Calculated properties

Formula & System & Method & Remark & Result \\
\hline
amorphous InGaZnO4 (cooled at 3 K/ps) & Zn atom (bonded to 4 O; 2.92 Å from the defect) at interstitial H (charge -1; as a hydroxyl; nearest metals Ga at 2.4 Å, Zn at 2.5 Å, Zn at 2.9 Å, Zn at 2.9 Å and Ga at 3.1 Å) & DFT (r2SCAN) & such values missed their lab check; a learned potential made the glass; metals trap two of the electrons, and in HSE06 such forms are almost never as stable as charge +1 & ⁶⁷Zn NQCC (C_Q) -10.5 MHz; electric field gradient asymmetry parameter 0.37 \\
amorphous In-Ga-Zn oxide (In:Ga:Zn = 1:1:2) & Zn atom (bonded to 4 O; 3.37 Å from the defect) at an O vacancy holding two H (charge +2; as one H on metal and a hydroxyl; the missing O was bonded to 2 In and 2 Zn; nearest metals Zn at 1.8 Å, In at 2.1 Å, In at 2.4 Å, Zn at 3.0 Å and Ga at 3.4 Å) & LAK on r2SCAN geometries & such values missed their lab check; a learned potential made the glass & ⁶⁷Zn NQCC (C_Q) 20.1 MHz \\
amorphous In-Ga-Zn oxide (In:Ga:Zn = 4:2:3) & Zn atom (bonded to 4 O at 1.92 to 2.10 Å), defect-free, quenched sample 2 & r2SCAN with semicore states & such values missed their lab check; a learned potential made the glass & ⁶⁷Zn NQCC (C_Q) 28.4 MHz \\
In-Ga-Zn oxide (amorphous, 1:3:6 metal atomic ratio) & Zn atom (bonded to 3 O; to 4 O without the defect; 2.36 Å from the defect) at an O vacancy holding one H (charge -1; as H on metal; the missing O was bonded to 1 In, 1 Ga and 1 Zn; nearest metals Ga at 2.1 Å, Zn at 2.3 Å, Zn at 3.1 Å, In at 3.4 Å and Zn at 3.5 Å) & HSE06 on r2SCAN geometries & such values missed their lab check; a learned potential made the glass; it may ionize in a larger cell; metals trap two of the electrons, and in HSE06 such forms are almost never as stable as charge +1 & ⁶⁷Zn NQCC (C_Q) 49.2 MHz \\
In-Ga-Zn oxide (amorphous, 2:1:3 metal atomic ratio) & Zn atom (bonded to 4 O at 1.90 to 2.08 Å) (the lower in coupling of 2 such), defect-free quenched configuration #1 & DFT (r2SCAN) & such values missed their lab check; a learned potential made the glass; the sign means little, as η is near 1 & ⁶⁷Zn NQCC (C_Q) 18.2 MHz; electric field gradient asymmetry parameter 0.91 \\
In-Zn-O in the amorphous phase (In:Zn at. ratio 1:1) & Zn atom (bonded to 5 O at 1.98 to 2.32 Å), defect-free quenched configuration #1 & HSE06 on r2SCAN geometries & such values missed their lab check; a learned potential made the glass & ⁶⁷Zn NQCC (C_Q) 34.7 MHz \\
In-Zn-O in the amorphous phase (In:Zn at. ratio 1:2) & Zn atom (bonded to 4 O; 3.52 Å from the defect) at interstitial H (charge -1; as a hydroxyl; nearest metals Zn at 2.4 Å, Zn at 2.5 Å, In at 2.6 Å, In at 2.6 Å and In at 2.8 Å) & LAK on r2SCAN geometries & such values missed their lab check; a learned potential made the glass; it may ionize in a larger cell; metals trap two of the electrons, and in HSE06 such forms are almost never as stable as charge +1; includes a lasting rearrangement of the glass & ⁶⁷Zn NQCC (C_Q) 14.1 MHz \\
In-Zn-O in the amorphous phase (In:Zn at. ratio 1:3) & Zn atom (bonded to 4 O; 3.15 Å from the defect) at an O vacancy (charge 0; the missing O was bonded to 1 In and 3 Zn; nearest metals Zn at 1.7 Å, Zn at 1.9 Å, In at 2.2 Å, Zn at 2.4 Å and Zn at 3.1 Å) & DFT (r2SCAN) & such values missed their lab check; a learned potential made the glass; it may ionize in a larger cell & ⁶⁷Zn NQCC (C_Q) 19.8 MHz; electric field gradient asymmetry parameter 0.86 \\
amorphous In-Ga-Zn oxide (In:Ga:Zn = 3:1:2) & Zn atom (bonded to 3 O at 1.86 to 1.96 Å), defect-free, quenched sample 7 & LAK on r2SCAN geometries & such values missed their lab check; a learned potential made the glass & ⁶⁷Zn NQCC (C_Q) 48.9 MHz \\
In-Ga-Zn oxide (amorphous, 5:1:6 metal atomic ratio) & Zn atom (bonded to 4 O at 1.91 to 2.14 Å), defect-free quenched configuration #4 & HSE06 on r2SCAN geometries & such values missed their lab check; a learned potential made the glass & ⁶⁷Zn NQCC (C_Q) 28.4 MHz \\
amorphous In-Ga-Zn oxide (In:Ga:Zn = 1:1:4) & Zn atom (bonded to 4 O at 1.98 to 2.08 Å), defect-free, quenched sample 1 & HSE06 on r2SCAN geometries & such values missed their lab check; a learned potential made the glass & ⁶⁷Zn NQCC (C_Q) 36.5 MHz \\
In-Ga-Zn oxide (amorphous, 1:3:2 metal atomic ratio) & Zn atom (bonded to 4 O at 1.89 to 2.07 Å), defect-free quenched configuration #7 & HSE06 on r2SCAN geometries & such values missed their lab check; a learned potential made the glass & ⁶⁷Zn NQCC (C_Q) -19.1 MHz \\